Simulation summary

BaPdZn (No. 194) by DFT (r2SCAN) → average volume per atom 26.5 Å^3/atom
Li7Mg2Ga7O16 (P2/m) by DFT (r2SCAN) → average volume per atom 8.8 Å^3/atom
Cs4Li3F7 (C2/c) by DFT (r2SCAN) → E_f -2.99 eV per atom
Si(O)–Si dimer with F bonded to the left atom and OH to the right by DFT (PBE) → combined strain and steric hindrance energy 0.93 eV per dimer
AlGaP2 on Si at +1% strain, cation first by DFT (PBEsol) → absolute barrier strain 0.630 %
BrSeTi (No. 11) by r2SCAN+rVV10 → average volume per atom 23.6 Å^3/atom
CdI (No. 12) by r2SCAN+D4 → volumetric mass density 5.44 g/cm^3, energy relative to competing phases 108 meV/atom
Ir8Mg3Sn3Tl4 (No. 123) by DFT (r2SCAN) → E_f -0.14 eV per atom